Compound, System, Functional, Remark, Result
"4-atom Au nanocluster on the CH3-capped Si(111) surface, one CH3 per top Si atom", "minimum-energy configuration found, non-reacted with the surface", HSE06+D3(BJ)//r²SCAN+rVV10, the same calculation in r2SCAN+rVV10 missed its lab check; may include a change of the surface itself, island binding energy per atom with respect to well-separated adatoms (> 0 if bound) 1.43 eV; Eb/n relative to isolated gas-phase atoms (positive = bound) 1.74 eV; binding energy relative to separate adsorbed clusters of 2 and 2 atoms (positive if bound) 1.18 eV
amorphous ternary oxide containing indium and gallium in a mole ratio of 1 to 5, "O atom (bonded to 3 Ga; 3.99 Å from the defect) at an O vacancy holding one H (charge -1; as H on metal; the missing O was bonded to 3 Ga; nearest metals Ga at 1.8 Å, Ga at 1.9 Å, Ga at 2.2 Å, Ga at 3.3 Å and Ga at 3.9 Å)", LAK on r²SCAN geometries, "such values missed their lab check; a learned potential made the glass; metals trap two of the electrons, and in HSE06 such forms are almost never as stable as charge +1", nuclear quadrupole coupling constant C_Q of ¹⁷O 4.71 MHz
brookite TiO2 with 6 Ti replaced by Hf in a cell of 8 formula units, "one quasi-random cell, stress-free, space group Pc", r²SCAN+rVV10, not checked against measurements; the brookite cell's phonons weren't tested, avg. bond distance for Hf 2.072 Å; ECoN(Hf) 5.9; avg. bond distance for Ti 1.965 Å; ECoN(Ti) 5.8
gas-phase dissociative ionization e⁻ + PMe2(NCO) → PMe(NCO) + CH3⁺ + 2 e⁻, -, r²SCAN-D4//ωB97X-D3(BJ), not checked against measurements, 0 K thermochemical threshold energy 12.88 eV